Simulation summary

- slab model of the orthorhombic Pca21 ZrO2 (011) surface (free-standing, 8 cation layers), unpassivated film, in-plane lattice biaxially strained by -3%, c is the polar axis: one-shot HSE06 on r2SCAN+rVV10 orbitals and geometries (remark: not checked against measurements) energy of the corresponding bulk at the same strain with respect to unstrained monoclinic (P21/c) bulk 129.2 meV per cation
- 5-cation-layer unsupported (011) slab of polar Pmn2_1 HfO2, indexed on a 3.4 × 5.1 × 3.8 Å cell, at -3% biaxial strain, bare, faces named by its polarization as cut: one-shot HSE06 on r2SCAN+rVV10 orbitals and geometries (remark: not checked against measurements) energy of the corresponding bulk at the same strain with respect to unstrained monoclinic (P21/c) bulk 223.0 meV per cation